First-principles data

With r2SCAN, we obtain for Si (Fd-3m) doped with 1.85 at.% substitutional N (9.2×10²⁰ cm⁻³) (periodic array of neutral dopants, at the undoped r2SCAN lattice, site symmetry 3m) (remark: not checked against measurements; another form is close in energy, and other methods may prefer it) a calculated lattice-strain contribution to the doping-induced band gap change of -0.026 eV.
With r2SCAN, we obtain for Ge (Fd-3m) doped with 0.781 at.% substitutional B (3.4×10²⁰ cm⁻³) (periodic array of neutral dopants, at the undoped r2SCAN lattice) (remark: not checked against measurements) a calculated lattice-strain contribution to the doping-induced band gap change of 0.025 eV.
With r2SCAN, we obtain for diamond-cubic Si (Fd-3m) with 3.12% of its atoms replaced by B (1.5×10²¹ cm⁻³) (periodic array of neutral dopants, at the undoped r2SCAN lattice) (remark: not checked against measurements) a calculated lattice-strain contribution to the doping-induced band gap change of -0.046 eV.
With r2SCAN, we obtain for Si (Fd-3m) doped with 0.463 at.% substitutional As (2.3×10²⁰ cm⁻³) (periodic array of neutral dopants, at the undoped r2SCAN lattice) (remark: not checked against measurements) a calculated lattice-strain contribution to the doping-induced band gap change of 0.000 eV.